DFT results

formula	method	remark	activation barrier from the adsorbed reactant [eV]
the reaction SiClN(CH3)2* → N(CH3)2* + SiCl* on Ni-terminated δ-Ni2Si(100) (axes b < a < c)	rev-vdW-DF2	this method missed its lab check	1.05